Calculated properties

| crystal | functional | remark | result |
|---|---|---|---|
| gas-phase insertion reaction of SiCl$_2$ with Zn(CH$_3$)$_2$ giving Zn(SiCl$_2$CH$_3$)(CH$_3$) | PBE0-D3(BJ) on a saddle from the learned potential OrbMol-v2 | not checked against measurements; DFT didn't confirm this saddle | transition-state electronic energy relative to the separated reactants (singlet path) -33.1 kJ/mol |
| gas-phase oxidative addition RhCp + HCl → RhHCpCl | r2SCAN-D4 on a saddle from the learned potential OrbMol-v2 | not checked against measurements; DFT didn't confirm this saddle | transition-state electronic energy relative to the separated reactants (triplet path, step 2 of 2) -99.1 kJ/mol |
| gas-phase addition of CH$_3$OH to MoO$_2$I$_2$ to form Mo(OHCH$_2$O)(OH)I$_2$ | r2SCAN-D4 on a saddle from the learned potential OrbMol-v2 | not checked against measurements; DFT didn't confirm this saddle | transition-state electronic energy relative to the separated reactants (singlet path) 240.2 kJ/mol |
| formation of Mo(NH$_2$)$_2$Cl$_4$ from MoCl$_4$ and N$_2$H$_4$ by gas-phase oxidative addition | PW6B95-D3(BJ) on a saddle from the learned potential OrbMol-v2 | not checked against measurements; DFT didn't confirm this saddle | transition-state electronic energy relative to the separated reactants (singlet path, step 2 of 2) 62.6 kJ/mol |
| ligand-exchange pathway from Ga(CH$_3$)$_3$ + Zn(C$_2$H$_5$)$_2$ to Ga(C$_2$H$_5$)(CH$_3$)$_2$ + Zn(C$_2$H$_5$)(CH$_3$) in the gas phase | PW6B95-D3(BJ) on a saddle from the learned potential OrbMol-v2 | not checked against measurements; DFT didn't confirm this saddle | transition-state electronic energy relative to the separated reactants (singlet path) -24.1 kJ/mol |
| the gas-phase silylation TaCl5 + Si2H6 → Ta(SiH3)Cl4 + SiH3Cl | ωB97M-V on a saddle from the learned potential OrbMol-v2 | not checked against measurements; DFT didn't confirm this saddle | transition-state electronic energy relative to the separated reactants (singlet path) 126.3 kJ/mol |
| gas-phase addition of CH$_4$ to MoO$_2$F$_2$ to form Mo(CH$_3$O)(OH)F$_2$ | PW6B95-D3(BJ) on a saddle from the learned potential OrbMol-v2 | not checked against measurements; DFT didn't confirm this saddle | transition-state electronic energy relative to the separated reactants (singlet path) 315.8 kJ/mol |
| gas-phase silylation reaction Ir(CH$_2$CHCH$_2$)(CO)$_3$ + Si$_2$H$_6$ → Ir(SiH$_3$)(CO)$_3$ + SiH$_3$CH$_2$CHCH$_2$ | PBE0-D3(BJ) on a saddle from the learned potential OrbMol-v2 | not checked against measurements; DFT didn't confirm this saddle | transition-state electronic energy relative to the separated reactants (singlet path, step 1 of 2) 69.7 kJ/mol |